First-principles data

| formula | symmetry | case | functional | result |
|---|---|---|---|---|
| triclinic C₂₁H₁₄O₂Se | No. 1 | - | r²SCAN+rVV10 | electron mass (at 18° from [1−10]) 7.8 m_e; electron mass (at 4° from [110]) 10 m_e; electron mass (at 6° from the normal to the ab plane) 25 m_e |
| orthorhombic Sr₃In₄Sn₄ | No. 71 | - | r2SCAN | permittivity at 633 nm (ε1) -5.3; permittivity at 633 nm (ε2) 23 |
| rhombohedral K₂ScV₃F₁₂ | No. 166 | - | r²SCAN+U | magnetisation 0.32 T; spin polarisation at Fermi level 100 % |
| BaGaAsO | P63mc | - | r2SCAN | electron mass (in the ab plane) 0.083 m_e; electron mass (along c) 5.6 m_e |
| RbFeTiS3 | Cmcm | - | r2SCAN | mean Bader charge (Rb) 0.83 e; mean Bader charge (Fe) 0.93 e; mean Bader charge (Ti) 1.69 e; mean Bader charge (S) -1.15 e |
| tetragonal Mg₃RhPt₂ | No. 123 | - | r2SCAN | absorption of a small sphere in water (400 to 700 nm) 22 μm²/μm³; absorption of a small sphere in water (700 to 1350 nm) 3.4 μm²/μm³ |
| Ca2Pt3CuAl4 | P-4m2 | - | r2SCAN | mean Bader charge (Ca) 1.44 e; mean Bader charge (Pt) -3.00 e; mean Bader charge (Cu) -0.93 e; mean Bader charge (Al) 1.76 e |
| hexagonal Nb₃SnB₂ | No. 194 | Sn-119 Moessbauer spectrometry | r2SCAN | isomer shift against CaSnO3 or SnO2 (Sn) 1.93 mm/s; quadrupole splitting (Sn) 2.22 mm/s; field gradient Vzz (Sn) -26.8 ×10²¹ V/m²; field gradient's asymmetry (Sn) 0.00 |
| monoclinic CaPdO₃ | No. 11 | - | r2SCAN | r2SCAN gap without the coupling 0.77 eV |
| SrGeIrO5 | C2/c | - | r2SCAN | mean Bader charge (Sr) 1.66 e; mean Bader charge (Ge) 2.43 e; mean Bader charge (Ir) 1.81 e; mean Bader charge (O) -1.18 e |
| triclinic (H₃O)BF₄ | No. 2 | - | r²SCAN+rVV10 | electron mass (at 7° from [111]) 0.58 m_e; electron mass (at 19° from [11−1]) 0.61 m_e; electron mass (at 9° from [1−10]) 0.65 m_e |
| trigonal K₃NaMn₂Cl₉ | No. 164 | - | r²SCAN+U+rVV10 | resistivity times mean free path along worst axis 388 ×10⁻¹⁶ Ω m²; spin polarisation of current 100 % |